First-principles data

## ordered Sn0.125Si0.875 (P3m1, No. 156), [1-100] axis strained uniaxially by -2.4%
r2SCAN meta-GGA results
electronic density of states near the Fermi level (within about 0.2 eV): 0.061 states/eV per atom
energy difference ΔE with respect to the unstrained lattice: 5.256 meV atom⁻¹
σ_uniaxial (tensile > 0): -3.228 GPa

## L12 Pt3Sn (Pm-3m), +0.5% biaxial strain in the (111) plane
r2SCAN meta-GGA results
electronic density of states near the Fermi level (within about 0.2 eV): 0.293 states/eV per atom
mean magnitude of the group velocity on the Fermi surface: 3.181 10⁵ m/s
energy difference ΔE with respect to the unstrained lattice: 0.811 meV atom⁻¹
mean in-plane stress (negative in compression): 1.551 GPa

## SnSb (R3m, No. 160), in the BiSb lattice
HSE06 hybrid DFT results
electronic density of states near the Fermi level (within about 0.2 eV): 0.462 states/eV per atom
mean magnitude of the group velocity on the Fermi surface: 9.992 10⁵ m/s

## ScYB4 (Immm, No. 71)
DFT (PBEsol) results
electronic density of states near the Fermi level (within about 0.2 eV): 0.329 states/eV per atom
modulus of rigidity (Hill average): 175.8 GPa
modulus of elasticity (Hill average): 399.9 GPa
polarization-averaged intraband plasma energy: 5.237 eV
ρ0λ averaged over transport directions: 10.74 10⁻¹⁶ Ω m²
Poisson's ratio νH in the Hill approximation: 0.138

## RhTa3Hf2 (R-3m, No. 166)
r2SCAN meta-GGA results
electronic density of states near the Fermi level (within about 0.2 eV): 0.390 states/eV per atom
polarization-averaged intraband plasma energy: 3.294 eV
ωp (basal plane): 2.982 eV
ωp ∥ c: 3.843 eV
ρ0λ averaged over transport directions: 22.33 10⁻¹⁶ Ω m²
product of resistivity and electron mean free path in the ab plane: 27.25 10⁻¹⁶ Ω m²

## SnZrSi2CGe3 (Cm, No. 8)
DFT (PBEsol) results
electronic density of states near the Fermi level (within about 0.2 eV): 0.257 states/eV per atom
modulus of rigidity (Hill average): 39.06 GPa
modulus of elasticity (Hill average): 100.9 GPa
Poisson's ratio νH in the Hill approximation: 0.292
longitudinal acoustic velocity (polycrystalline average): 5.045 km/s
S-wave velocity of the polycrystalline material: 2.736 km/s

## ZnPt2Rh (Cmmm, No. 65)
HSE06 hybrid DFT results
electronic density of states near the Fermi level (within about 0.2 eV): 0.578 states/eV per atom
mean magnitude of the group velocity on the Fermi surface: 6.327 10⁵ m/s
modulus of rigidity (Hill average): 105.5 GPa
modulus of elasticity (Hill average): 275.9 GPa
Poisson's ratio νH in the Hill approximation: 0.307
longitudinal acoustic velocity (polycrystalline average): 4.830 km/s

## Al3Nb (P63/mmc, No. 194)
r2SCAN meta-GGA results
electronic density of states near the Fermi level (within about 0.2 eV): 0.460 states/eV per atom